{"formula": "ordered CuSe₀.₅S₀.₅", "sg": "No. 160", "xc": "r²SCAN+rVV10", "modulus of elasticity in shear [GPa]": 18, "modulus of elasticity in tension [GPa]": 51}
{"formula": "Y2S3", "sg": "Pnma", "xc": "TASK", "theoretical energy difference ΔE_g between the smallest direct and fundamental band gaps in TASK [eV]": 0.05}
{"formula": "ThCe₃CaBa₃As₈", "sg": "No. 166", "case": "temperature: 300", "xc": "r²SCAN+rVV10", "max. principal κ_L (300 K, BTE, r2SCAN) [W m⁻¹ K⁻¹]": 5.31, "isotope-pure κ_ph at T = 300 K, averaged over directions (BTE, r2SCAN) [W m⁻¹ K⁻¹]": 4.51, "relative weight of four-phonon processes in the scattering of heat-conducting phonons at 300 K (r2SCAN Boltzmann transport) [%]": 7.8, "phonon mean free path at 50% cumulative lattice thermal conductivity at 300 K (BTE, r2SCAN) [nm]": 35.4, "κ_L along a at 300 K (BTE, r2SCAN) [W m⁻¹ K⁻¹]": 4.08, "r2SCAN lattice thermal conductivity κ_L in the b direction at 300 K from the phonon Boltzmann equation [W m⁻¹ K⁻¹]": 4.08}
{"formula": "MnGeB₂O₆", "sg": "No. 163", "case": "temperature: 300", "xc": "Boltzmann equation in PET-OMat, on a structure that the potential relaxed and DFT didn't", "mean phonon thermal conductivity κ_ph at 300 K from the Peierls-Boltzmann equation with a learned interatomic potential [W m⁻¹ K⁻¹]": 8.22, "maximum directional lattice thermal conductivity κ_lat at T = 300 K (BTE with MLIP force constants) [W m⁻¹ K⁻¹]": 9.30, "Boltzmann-transport lattice thermal conductivity κ_l along the poorest-conducting direction at 300 K from a machine-learned force field [W m⁻¹ K⁻¹]": 6.06, "ratio of κ_L along the most conductive direction to that along the least conductive at 300 K (Boltzmann transport, ML interatomic potential)": 1.54, "isotopically pure mean κ_L at 300 K (MLIP, BTE) [W m⁻¹ K⁻¹]": 8.34, "average fractional linewidth Γ/ω at T = 300 K from the phonon BTE with an ML potential [%]": 1.33}